First-principles data

compound	space group	system	functional	remark	result
cubic CoSi	P2₁3	unsupported (100) film with a thickness of 2.41 nm, made, projected on atom-centered spheres, at 300 K, transport along the better-conducting in-plane <100> axis, 44 atomic layers thick, two Co/Si surfaces each cut 0.87 Å above the adjacent Co/Si layer	DFT-r2SCAN	magnetic here, unlike the bulk, perhaps spuriously; functionals differ widely on its moments	relative surface-state contribution to the ballistic conductance (states with over 75% weight within 5 Å of the surface) 55 %
added Li atom in a-SnO₂	-	q = +1, midgap Fermi level, mean over the most stable site in each supercell	PBEsol on r2SCAN geometries	not checked against measurements; a learned potential made the glass	solution energy relative to bulk Li -4.32 eV; dissolution energy with respect to a free Li atom -5.99 eV
gas-phase dissociation ZnMe2(NH3) → ZnMe(NH3) + CH3	-	-	r2SCAN-D4//ωB97X-D3(BJ)	not checked against measurements	bond strength (BDE, 0 K) 2.95 eV
bare NiAl(110)	-	reaction aniline → C6H6N* + H* (by C-H scission), 0.92 nm² cell, gas at 10 Pa	transition-state theory on r2SCAN+rVV10	this method missed its lab check on sticking probabilities; assumes that the H is carried off; with estimated vibrations	log10(net TOF / s⁻¹) at 150 °C, without competing reactions -0.8; log10(net TOF / s⁻¹) at 250 °C, without competing reactions -0.8; log10(net TOF / s⁻¹) at 350 °C, without competing reactions -0.8; log10(net TOF / s⁻¹) at 450 °C, without competing reactions -0.7
rutile GeO₂	P4₂/mnm	Ag atom occupying a Ge lattice site (AgGe), lowest-energy configuration for each charge state	DFT-r2SCAN	the supercell may bias an open shell's anisotropy; not checked against measurements	minimum principal component of the elastic dipole tensor, charge state -1, Fermi level at the valence band maximum (positive for expansion) 10.6 eV; elastic dipole tensor, middle principal component, q = -1, E_F at VBM, positive if the defect expands the lattice 17.8 eV; largest principal value of the elastic dipole tensor in charge state -1 with the Fermi level at the VBM (positive for lattice expansion) 21.1 eV
a-InGaZnO₄ (cooling rate 270 K/ps)	-	O atom (bonded to 2 In, 1 Ga and 1 Zn; 2.79 Å from the defect) at an O vacancy holding two H (charge +2; as one H on metal and a hydroxyl; the missing O was bonded to 2 In and 2 Zn; nearest metals Zn at 1.7 Å, Zn at 1.9 Å, In at 2.9 Å, In at 3.4 Å and Ga at 3.5 Å)	HSE06 on r2SCAN geometries	such values missed their lab check; a learned potential made the glass; includes a lasting rearrangement of the glass	¹⁷O quadrupolar coupling constant C_Q 2.03 MHz
bare W(110)	-	surface W atom (bonded to H and 10 W; level with the adsorbate-free surface's top heavy atom; one of 2 alike) beside reacted Mo(NMe2)4 (split into C8H22MoN4 (on W) and 2 × H (on W)), coverage 0.88 per nm²	RPBE ΔSCF on r2SCAN+rVV10 geometries	its lab check passed, but had no case like this; other products may be lower	Fermi-referenced W 4f7/2 XPS binding energy calibrated to a single measured peak 31.14 eV; W 4f7/2 core-level shift with respect to the substrate line -0.25 eV
CaTiO₃ perovskite (2 Nb_Ti + 1 Ca vacancy per 8 f.u.)	-	lowest-energy configuration found, zero stress, space group P1	r2SCAN+rVV10	not checked against measurements	largest O displacement magnitude u_max from ideal positions 0.53 Å
gas-phase dissociative ionization e⁻ + SnH(vinyl) → SnH + C2H3⁺ + 2 e⁻	-	-	PBE0-D3(BJ)//ωB97X-D3(BJ)	not checked against measurements	thermochemical threshold E_th(0 K) 11.36 eV
amorphous MoO3 with 4.1 OH per nm² (a model of molybdenum's native oxide), carrying the product of Mo(CO)6 → Mo(CO)5* + CO	-	H2 adsorbed, in-plane cell area 1.46 nm²	transition-state theory on r2SCAN+rVV10	not checked against measurements; one patch of a glass that a learned potential made; the precursor's own reaction is doubtful	log10 of the rate coefficient for molecular desorption in s⁻¹ at 350 °C 13.1; log10 of the rate coefficient for molecular desorption in s⁻¹ at 450 °C 13.1
α-quartz SiO2	P3221	Al on Si's site next to interstitial F, charge -1, spin 1/2, about C1 symmetry, nucleus: Si with 4 O at 1.59 to 1.62 Å, 3.14 Å from the atom with the most spin	PBEsol on HSE06 geometries	-	Voronoi spin population of the atom 0.000 electrons
B₂H₆/Ru(0001), clean surface	-	coverage 0.99 per nm², reacted: split into B2H5 (on Ru) and H (on Ru), 2 B-H bonds opened	vdW-DF2	the same calculation in r2SCAN+rVV10 missed its lab check	reactive adsorption energy E_ads vs. gas-phase adsorbate (more negative = stronger binding) -1.58 eV
a-Ga₂O₃	-	O atom (bonded to 3 Ga; 2.99 Å from the defect) at an O vacancy holding one H (charge +1; as H on metal; the missing O was bonded to 3 Ga; nearest metals Ga at 1.7 Å, Ga at 1.9 Å, Ga at 2.5 Å, Ga at 3.1 Å and Ga at 3.5 Å)	DFT-r2SCAN	not checked against measurements; a learned potential made the glass; without the cell's charged background, about 0.2 eV higher per unit of positive charge; with the core hole its sign may differ	O 1s XPS binding energy shift (initial-state approximation) referenced to the mean of all O sites in the defect-free film 0.26 eV; initial-state contribution to the O 1s binding energy shift, referenced to the same atom with no defect present 0.16 eV
indium zinc oxide (amorphous, 2 In per 1 Zn)	-	O atom (bonded to 3 In and 1 Zn at 2.01 to 2.50 Å), sample 1, generated by quenching, no defect introduced	HSE06 on r2SCAN geometries	such values missed their lab check; a learned potential made the glass	¹⁷O quadrupolar coupling constant C_Q 2.94 MHz
Si(100)-(2×1):H with one H bonded to each Si of every dimer	-	band of the wag of CH2 bonded to two C (one mode per cell) at the reacting site after the step Si-H* + Si(nPr)Cl3 → Si-Si(nPr)Cl2* + HCl, 1.2 nm² per periodic cell	DFT-PBEsol	the product may have lower forms	harm. freq. 1297 cm-1
orthorhombic Pca2₁ HfO₂	-	epitaxially strained to the (111) plane of the polar phase at +2% biaxial strain, in its own lowest-energy orientation	DFT (LDA)	not checked against measurements	energy relative to the polar orthorhombic Pca2_1 film 0.0 meV per formula unit
indium gallium oxide (amorphous, 3 In per 1 Ga)	-	O atom (bonded to 3 In at 2.03 to 2.10 Å), sample 1, generated by quenching, no defect introduced	LAK on r2SCAN geometries	such values missed their lab check; a learned potential made the glass	¹⁷O quadrupolar coupling constant C_Q 3.09 MHz
gaseous Co(acac)2⁺	-	quintet, cation of: bis(acetylacetonato)cobalt	ωB97M-V//ωB97X-D3(BJ)	-	singlet–quintet electronic energy gap, E(singlet) − E(quintet) 0.40 eV
rock-salt MgO supercell with 4 of its 16 Mg atoms replaced by Be	-	(001) layer, ε_biaxial = +1%, one quasi-random configuration, SG P1, pseudocubic setting with a ≤ b	PBEsol on r2SCAN+rVV10 geometries	not checked against measurements	site-averaged aa component of the Be Born effective charge tensor 1.84 e; bb component of the Born effective charge tensor averaged over Be sites 1.86 e; mean Born effective charge Z*_cc of Be 1.83 e; site-averaged aa component of the Mg Born effective charge tensor 1.98 e; bb component of the Born effective charge tensor averaged over Mg sites 1.98 e; mean Born effective charge Z*_cc of Mg 1.98 e
dissociative electron attachment to gas-phase ZrH₃(SH) yielding H⁻ and ZrH₂(SH)	-	-	CCSD(T)//ωB97X-D3(BJ)	not checked against measurements	thermochemical threshold E_th(0 K) 2.34 eV
indium gallium oxide (amorphous, 1 In per 1 Ga)	-	O atom (bonded to 2 In and 2 Ga; 3.35 Å from the defect) at interstitial H (charge +1; as a hydroxyl; nearest metals In at 2.7 Å, In at 2.7 Å, In at 2.7 Å, Ga at 3.0 Å and In at 3.3 Å)	DFT-r2SCAN	not checked against measurements; a learned potential made the glass; without the cell's charged background, about 0.2 eV higher per unit of positive charge; with the core hole its sign may differ	O 1s XPS binding energy shift (initial-state approximation) referenced to the mean of all O sites in the defect-free film -0.18 eV; initial-state contribution to the O 1s binding energy shift, referenced to the same atom with no defect present -0.26 eV
5-layer stack of MoS2 in AbA CaC AbA CaC AcA stacking	-	stacking order: bottom → top, anions: uppercase	rev-vdW-DF2 with spin-orbit coupling	not checked against measurements	vacuum-aligned CBM at fractional position 0.53 along Γ→K (top-side vacuum reference) -4.578 eV; layer 1 contribution to the CBM (layers counted from the bottom) 6 %; layer 2 contribution to the CBM (layers counted from the bottom) 23 %; layer 3 contribution to the CBM (layers counted from the bottom) 24 %; layer 4 contribution to the CBM (layers counted from the bottom) 33 %; layer 5 contribution to the CBM (layers counted from the bottom) 13 %
ZrO₂ (amorphous)	-	reaction Zr-O + H2O → Zr-OH + H-O of one molecule with one Zr-O bond, one site picked for a low-lying product, d(Zr–O) = 1.96 Å, ∠Zr–O–Zr = 146°, attacked Zr bound to 6 O, leaving O to 2 Zr	r2SCAN on r2SCAN+rVV10 geometries	barely checked against measurements; a learned potential made the glass; other bonds change too; probably about 0.2 eV too low, to judge by coupled cluster on molecules; the search is unsure in glasses with a metal; the attacked bond doesn't fully break	E(TS) − E(free molecule) − E(empty glass) 0.01 eV; activation energy relative to the molecule's lowest-energy state next to the bond 0.54 eV
amorphous Al2O3 with 7.2 OH per nm²	-	GaCl3 adsorbed on a full inhibitor layer of (dimethylamino)trimethylsilane (bound by SiMe3(NMe2) + H* → SiC3H9* + C2H7N; 2.7 per nm²), less one molecule per cell,, 1.11 nm² cell	rev-vdW-DF2//r2SCAN+rVV10	not checked against measurements; one patch of a glass that a learned potential made; the slab has a lower form	adsorption energy of the intact molecule, negative when bound -1.92 eV